Calculated properties

| compound | system | theory | remark | result |
|---|---|---|---|---|
| bare Co(0001) substrate | ordered monolayer of the phosphonic acid C6H7O3P (R-PO(OH)2 → RPO3* + H2, R = phenyl), molecules packed at 4.76 per nm², 2 to a cell | rev-vdW-DF2 | - | average number of bonds formed with the substrate 6 per molecule; avg. bond length, adsorbate O to substrate Co 2.10 Å |
| bare Ru(0001) substrate | ordered monolayer of the carboxylic acid C13H10O2 (R-COOH → RCOO* + ½ H2, R = biphenyl-4-yl), molecules packed at 3.97 per nm², 2 to a cell | rev-vdW-DF2 | - | average number of bonds formed with the substrate 2 per molecule; avg. bond length, adsorbate O to substrate Ru 2.09 Å |
| unmodified HfO2(-111) in the monoclinic phase | ordered monolayer of the carboxylic acid C13H10O2 (R-COOH → RCOO* + H*, R = biphenyl-4-yl, H* on a surface anion), molecules packed at 2.29 per nm², 1 to a cell | rev-vdW-DF2 | - | average number of bonds formed with the substrate 2 per molecule; avg. bond length, adsorbate O to substrate Hf 2.21 Å |
| bare Cu(111) substrate | ordered monolayer of the carboxylic acid C13H10O2 (R-COOH → RCOO* + ½ H2, R = biphenyl-4-yl), molecules packed at 3.64 per nm², 1 to a cell | rev-vdW-DF2 | - | average number of bonds formed with the substrate 2 per molecule; avg. bond length, adsorbate O to substrate Cu 2.01 Å |
| bare W(110) substrate | ordered monolayer of the carboxylic acid C3H6O2 (R-COOH → RCOO* + ½ H2, R = ethyl), molecules packed at 4.72 per nm², 1 to a cell | rev-vdW-DF2 | - | average number of bonds formed with the substrate 2 per molecule; avg. bond length, adsorbate O to substrate W 2.10 Å |
| pristine anatase TiO2(101) | ordered monolayer of the phosphonic acid C12H11O3P (R-PO(OH)2 → RPO3H* + H*, R = biphenyl-4-yl, H* on a surface anion), molecules packed at 3.45 per nm², 2 to a cell | rev-vdW-DF2 | - | average number of bonds formed with the substrate 1.5 per molecule; avg. bond length, adsorbate O to substrate Ti 2.00 Å |
| OH-terminated α-Al2O3(0001) with a bridging OH density of 15.3 nm⁻² | ordered monolayer of the aminosilane C10H17NSi (O-H* + R-SiMe2(NMe2) → O-SiMe2R* + HNMe2, R = phenyl), molecules packed at 2.04 per nm², 2 to a cell | rev-vdW-DF2 | - | average number of bonds formed with the substrate 1 per molecule; avg. bond length, adsorbate Si to substrate O 1.67 Å |
| unmodified Cu2O (111) surface | ordered monolayer of C6H6O (R-OH → RO* + H*, R = phenyl, H* on a surface anion), molecules packed at 4.84 per nm², 3 to a cell | rev-vdW-DF2 | a non-stoichiometric surface may be more stable; not every molecule is bonded to the surface; protons moved, so the layer isn't quite the equation's product; includes a rearrangement of the surface | average number of bonds formed with the substrate 0.67 per molecule; avg. bond length, adsorbate O to substrate Cu 1.85 Å |
| unmodified WO3(001) in the monoclinic phase | ordered monolayer of the thiol C6H6S (R-SH → RS* + H*, R = phenyl, H* on a surface anion), molecules packed at 3.69 per nm², 2 to a cell | rev-vdW-DF2 | protons moved, so the layer isn't quite the equation's product | average number of bonds formed with the substrate 1 per molecule; avg. bond length, adsorbate S to substrate W 2.83 Å |